crystal & space group & case & method & remark & result \\
\hline
Bi1 C2 Ge1 Ti4 & P$\bar{6}$m2 & - & r²SCAN+SOC & - & electronic DOS in a window of about ±0.2 eV centered on the Fermi energy 0.555 states/eV per atom \\
As1 Sc3 Te1 & P2$_{1}$/m & - & r²SCAN+SOC & - & electronic DOS in a window of about ±0.2 eV centered on the Fermi energy 0.751 states/eV per atom \\
Cu2 Nb1 & P6/mmm & (11$\bar{2}$0) slab, 10.6 Å thick layer & r²SCAN+SOC & - & electronic DOS in a window of about ±0.2 eV centered on the Fermi energy 0.735 states/eV per atom \\
dititanium trioxide & - & film with its surfaces parallel to the (11$\bar{2}$0) planes, ca. 8 Å thick, outermost oxygen exchanged for sulfur & HSEsol & - & electronic DOS in a window of about ±0.2 eV centered on the Fermi energy 0.214 states/eV per atom \\
Ca1 Y2 Zn2 & P4/mbm & - & r²SCAN+rVV10 & - & electronic DOS in a window of about ±0.2 eV centered on the Fermi energy 1.045 states/eV per atom \\
In3 Ni1 & P4$_{2}$/mnm & (100) slab, 6.8 Å thick layer & HSEsol & - & electronic DOS in a window of about ±0.2 eV centered on the Fermi energy 0.540 states/eV per atom \\
LaZrPd2 & P4/mmm & (110) surface, 4.7 Å film & HSE06 & - & electronic DOS in a window of about ±0.2 eV centered on the Fermi energy 0.585 states/eV per atom \\
Ag2 La6 Zn1 & P$\bar{3}$m1 & - & HSE06 & - & electronic DOS in a window of about ±0.2 eV centered on the Fermi energy 0.932 states/eV per atom \\
Ag6 Ba2 La1 & P6/mmm & (10$\bar{1}$0) slab, 7.2 Å thick layer & AM05 & doubtful & electronic DOS in a window of about ±0.2 eV centered on the Fermi energy 0.684 states/eV per atom \\
RhNi3 & Pm-3m & (111) surface, 8.2 Å film & HSEsol & doubtful: the run may have ended in a false, metastable or unconverged electronic or spin state & electronic DOS in a window of about ±0.2 eV centered on the Fermi energy 0.281 states/eV per atom; electron spin polarization in an energy window around E$_{F}$ -34.12 %; maximum spin magnetic moment on a single atom 1.180 Bohr magnetons \\
Au1 Ba1 Mg1 & P4/nmm & (101) slab, 11.9 Å thick layer & HSE06 & - & electronic DOS in a window of about ±0.2 eV centered on the Fermi energy 0.683 states/eV per atom \\
Co1 Nb1 P1 & Pnma & (100) slab, 12.1 Å thick layer & PBEsol & - & electronic DOS in a window of about ±0.2 eV centered on the Fermi energy 0.918 states/eV per atom \\